DFT results

* Si$_{2}$O$_{3}$S [P2$_{1}$, No. 4]: r2SCAN+rVV10 shear modulus μ 33 GPa, Young's modulus 71 GPa
* Y$_{3}$SiN$_{4}$F [P6$_{3}$mc, No. 186]: DFT (r2SCAN) shear modulus μ 74 GPa, Young's modulus 193 GPa
* NiPt2Zn [P4/mmm]: DFT (r2SCAN) shear modulus μ 78 GPa, Young's modulus 208 GPa
* La$_{2}$NiAl$_{7}$ [I4$_{1}$md, No. 109]: DFT (r2SCAN) shear modulus μ 52 GPa, Young's modulus 129 GPa
* cubic aluminum nitride [F$\bar{4}$3m, No. 216]: r2SCAN+rVV10 shear modulus μ 132 GPa, Young's modulus 327 GPa [experiment: AlN (P63mc): shear modulus 126 GPa (ceramic, hot-pressed), Young's modulus 340 GPa]
* PtTi4N3 [P63/mmc]: DFT (r2SCAN) shear modulus μ 98.8 GPa, Young's modulus 262 GPa
* MnAu$_{4}$ [I4/m, No. 87]: DFT (r2SCAN) shear modulus μ 32 GPa, Young's modulus 90 GPa
* TiMo$_{3}$N$_{4}$ [P$\bar{3}$m1, No. 164]: DFT (r2SCAN) shear modulus μ 213 GPa, Young's modulus 531 GPa
* DyV$_{8}$O$_{12}$ [C2/c, No. 15]: r2SCAN+U shear modulus μ 60 GPa, Young's modulus 163 GPa
* Hf$_{2}$Ti$_{2}$VMn$_{6}$Si [P$\bar{3}$m1, No. 164]: DFT (r2SCAN) shear modulus μ 84 GPa, Young's modulus 179 GPa
* La$_{3}$RuGe$_{2}$ [Pnma, No. 62]: DFT (r2SCAN) shear modulus μ 23 GPa, Young's modulus 61 GPa
* K$_{3}$Ni$_{3}$GeTa$_{3}$O$_{17}$ [P3m1, No. 156]: DFT (r2SCAN) shear modulus μ 117 GPa, Young's modulus 293 GPa
* Fe$_{3}$Sb$_{2}$O$_{7}$Br [R3m, No. 160]: r2SCAN+U+rVV10 shear modulus μ 28 GPa, Young's modulus 71 GPa
* LaCoSi$_{2}$ [Cmcm, No. 63]: DFT (r2SCAN) shear modulus μ 62 GPa, Young's modulus 155 GPa
* MgVCr$_{2}$C$_{2}$ [P6$_{3}$/mmc, No. 194]: DFT (r2SCAN) shear modulus μ 103 GPa, Young's modulus 247 GPa
* CrRuPt$_{4}$ [Pmmm, No. 47]: DFT (PBEsol) shear modulus μ 138 GPa, Young's modulus 355 GPa
* CoNiAs [Amm2, No. 38]: DFT (r2SCAN) shear modulus μ 52 GPa, Young's modulus 141 GPa
* columbite titania: r2SCAN+U shear modulus μ 98 GPa, Young's modulus 258 GPa [experiment: TiO2 (phase not stated): Young's modulus 288 GPa (polycrystal, 298 K); TiO2 (rutile, P42/mnm): shear modulus 113.1 GPa]
* Ca$_{3}$MnGe$_{4}$As$_{2}$ [P$\bar{3}$m1, No. 164]: DFT (r2SCAN) shear modulus μ 31 GPa, Young's modulus 78 GPa
* Li7Nb2O9 [P-1]: DFT (r2SCAN) shear modulus μ 58 GPa, Young's modulus 144 GPa
* BaB$_{3}$C$_{2}$N [C2/c, No. 15]: DFT (r2SCAN) shear modulus μ 60 GPa, Young's modulus 153 GPa
* Ti$_{9}$PbSi$_{2}$C$_{6}$ [P$\bar{3}$m1, No. 164]: DFT (r2SCAN) shear modulus μ 113.1 GPa, Young's modulus 280 GPa
* HfTi$_{4}$N [C2/c, No. 15]: DFT (r2SCAN) shear modulus μ 74 GPa, Young's modulus 189 GPa
* La3RuPb [Cmcm]: DFT (r2SCAN) shear modulus μ 14 GPa, Young's modulus 39 GPa
* zinc blende cobalt mononitride: DFT (r2SCAN) shear modulus μ 55 GPa, Young's modulus 151 GPa
* BeZnP$_{2}$ [Pca2$_{1}$, No. 29]: DFT (r2SCAN) shear modulus μ 45 GPa, Young's modulus 109 GPa
* o'-P2O5 [Pnma]: r2SCAN+rVV10 shear modulus μ 44 GPa, Young's modulus 101 GPa [experiment: P2O5 (amorphous): shear modulus 12.1 GPa, Young's modulus 31.3 GPa (293 K)]
* Co$_{4}$IrGa$_{8}$ [P4/mmm, No. 123]: DFT (r2SCAN) shear modulus μ 70 GPa, Young's modulus 178 GPa
* MgAl2ZrN4 [R-3m]: DFT (r2SCAN) shear modulus μ 111 GPa, Young's modulus 278 GPa
* AlPO$_{4}$ (aluminum orthophosphate) [Fd$\bar{3}$m, No. 227]: DFT (r2SCAN) shear modulus μ 90 GPa, Young's modulus 240 GPa [experiment: AlPO4 (α-quartz type, P3121): shear modulus 33.02 GPa (298 K, Hill average from single-crystal constants, ultrasonic pulse)]
* Zn$_{2}$WO$_{4}$ [C222$_{1}$, No. 20]: r2SCAN+U shear modulus μ 59 GPa, Young's modulus 158 GPa
* Li$_{10}$Fe$_{6}$V(PO$_{4}$)$_{8}$ [P1, No. 1]: r2SCAN+U shear modulus μ 45 GPa, Young's modulus 117 GPa